At the r²SCAN+rVV10 level, the reaction Hf(NMe2)4 → C8H23HfN4* + H* (by C-H scission; Hf(NMe2)4 = tetrakis(dimethylamido)hafnium) at a full inhibitor layer of aniline (bound by aniline → C6H6N* + ½ H2; 1.9 per nm²), less one molecule per cell, on pristine Ru(0001) (lateral cell area: 1.57 nm²) shows a C–H distance of the forming or breaking bond in the activated complex of 1.48 Å, a H–Ru distance of the forming or breaking bond in the activated complex of 1.64 Å and a C–Ru distance of the forming or breaking bond in the activated complex of 2.29 Å.
According to r²SCAN+rVV10, the reaction HfCp(NMe2)3 → C11H22HfN3* + H* (by C-H scission; HfCp(NMe2)3 = (cyclopentadienyl)tris(dimethylamido)hafnium) at a full inhibitor layer of trimethoxy(phenyl)silane (bound by SiPh(OMe)3 → SiC9H13O3* + ½ H2; 1.3 per nm²), less one molecule per cell, on pristine W(110) (lateral cell area: 1.48 nm²) (remark: an unconfirmed saddle) has a C–H distance of the forming or breaking bond in the activated complex of 1.51 Å, a H–W distance of the forming or breaking bond in the activated complex of 1.81 Å and a C–W distance of the forming or breaking bond in the activated complex of 2.41 Å.